Computed values

| Compound | System | Functional | Remark | Quadrupole coupling C_Q of ¹⁷O [MHz] | Field-gradient asymmetry η |
|---|---|---|---|---|---|
| InGaZnO4 in the amorphous state | O atom (bonded to 1 Ga and 3 Zn; 2.71 Å from the defect) at an O vacancy (charge +2; the missing O was bonded to 2 Ga and 1 Zn; nearest metals Zn at 1.8 Å, Ga at 2.2 Å, Ga at 2.3 Å, Zn at 2.9 Å and Zn at 3.4 Å) | r2SCAN | such values missed their lab check; a learned potential made the glass | -1.41 | 0.78 |